DFT results

Calculations on the gas-phase ligand exchange Co(acac)2 + BH3 → CoH(acac) + BH2OC(CH3)(CHC(CH3)(O)) (acac: acetylacetonate) with transition-state theory with Eckart tunneling on ωB97M-V//ωB97X-D3(BJ) (remark: not checked against measurements) yield a log10 P_rxn (per collision, T = 100 °C, high-pressure limit) of -7.9, a log10 P_rxn (per collision, T = 200 °C, high-pressure limit) of -7.1, a log10 P_rxn (per collision, T = 300 °C, high-pressure limit) of -6.6 and a log10 P_rxn (per collision, T = 400 °C, high-pressure limit) of -6.3.